DFT results

When C4H2BN (R3m) is calculated with G0W0 with the Wannier-Mott model (from r²SCAN) (remark: with the binding by the Wannier-Mott model), the lowest zero-momentum exciton energy EX (G0W0/BSE) is 5.19 eV.
When ScAlO3 perovskite (Pnma) is calculated with G0W0 with the Bethe-Salpeter equation (from r²SCAN), the lowest zero-momentum exciton energy EX (G0W0/BSE) is 6.95 eV and the computed Eb of the optical-gap exciton is 0.87 eV.
We ran G0W0 with the Bethe-Salpeter equation (from r²SCAN) on LiMgCdGaO4 (P2/m) and found that its lowest zero-momentum exciton energy EX (G0W0/BSE) is 4.43 eV and its computed Eb of the optical-gap exciton is 0.31 eV.